Calculated properties

low-density a-InGaZnO4 (ρ = 4.75 g/cm³), Zn atom (bonded to 4 O at 1.89 to 2.21 Å), defect-free, quenched sample 1 | HSE06 on r2SCAN geometries (remark: such values missed their lab check; a learned potential made the glass; the sign means little, as η is near 1) | ⁶⁷Zn quadrupolar coupling constant C_Q 28.3 MHz